Crystal  Symmetry  System  Theory  Remark  Result
Pb3ZnSTe2Se  Pm, no. 6  under uniaxial strain of +2.4% in the [001] direction  DFT (r2SCAN)  -  strain energy Es 1.440 meV per atom; uniaxial tensile stress (negative in compression) 0.599 GPa
MgZn4SSe4  I-4m2, no. 119  under uniaxial strain of +2% in the [001] direction, other dimensions fixed  DFT (PBEsol)  -  strain energy Es 2.383 meV per atom; uniaxial tensile stress (negative in compression) 1.694 GPa
cubic BAs  F-43m, no. 216  +2% biaxial (110) strain at constant perpendicular cell length  DFT (PBEsol)  -  strain energy Es 12.01 meV per atom; mean in-plane normal stress in the tension-positive convention 6.828 GPa
Ga2AlBP4  R3m  -0.75% biaxial strain in the (11-20) plane  DFT (PBEsol)  -  strain energy Es 1.343 meV per atom; mean in-plane normal stress in the tension-positive convention -1.604 GPa
CaSn2Se3  Immm  +2.25% shear strain between [001] and [010]  DFT (r2SCAN)  doubtful: the cell may not be fully relaxed  strain energy Es 0.783 meV per atom; tangential stress 0.425 GPa
NaCuHgSnSe4  I-4, no. 82  under biaxial strain of -2.4% in the (110) plane  vdW-DF-C09  -  strain energy Es 6.613 meV per atom; mean in-plane normal stress in the tension-positive convention -1.471 GPa
Hg3ZnSeTe3  Pmm2, no. 25  +2.4% biaxial (001) strain at constant perpendicular cell length  Stillinger-Weber (force field)  -  strain energy Es 11.15 meV per atom; mean in-plane normal stress in the tension-positive convention 2.312 GPa
InVO4  Cmcm  +1.6% uniaxial strain along [100]  DFT (PBEsol)  -  strain energy Es 1.510 meV per atom; uniaxial tensile stress (negative in compression) 2.250 GPa